Simulation summary

Q: What does r2SCAN on HSE06 geometries give for Zn on In's site in bixbyite In2O3 (Ia-3) (charge 0, spin 1/2, on the In site with 6 O at a mean 2.19 Å, about C2 symmetry, nucleus: In with 6 O at 2.17 to 2.22 Å, 4.69 Å from the atom with the most spin, mean of 2 alike) (remark: a lower, rearranged state exists; the isotropic part lacks core polarization)?
A: The Fermi contact hyperfine parameter a of ¹¹⁵In is -11.3 MHz and the axial hyperfine parameter b for indium-115 (with A∥ = a + 2b) is 0.23 MHz.